Simulation summary

Cu diffusion along the coincidence interface of Ru(0001) with Al-terminated α-Al2O3(0001), matched at 3:1 surface cells, rotated by 30°, Al2O3 strained by -1.6% and -1.6% by RPBE (remark: the same calculation in r2SCAN missed its lab check; an idealized interface; the cell's two interfaces act on each other across the thin layer) → Cu_Ru–V_Ru pair migration barrier along [2-1-10] 2.10 eV, Cu_Ru–V_Ru pair migration barrier along [01-10] 2.10 eV, Cu interstitial/interstitialcy migration energy, [2-1-10] direction 1.16 eV, Cu interstitial/interstitialcy migration energy, [01-10] direction 1.16 eV
Cu diffusion along the coincidence interface of Ru(0001) with β-Si3N4(0001), matched at 25:3 surface cells, rotated by 30°, Si3N4 strained by 2.6% and 2.6% by RPBE (remark: the same calculation in r2SCAN missed its lab check; an idealized interface) → Cu_Ru–V_Ru pair migration barrier along [2-1-10] 2.26 eV, Cu_Ru–V_Ru pair migration barrier along [01-10] 2.26 eV, Cu interstitial/interstitialcy migration energy, [2-1-10] direction 2.17 eV, Cu interstitial/interstitialcy migration energy, [01-10] direction 2.17 eV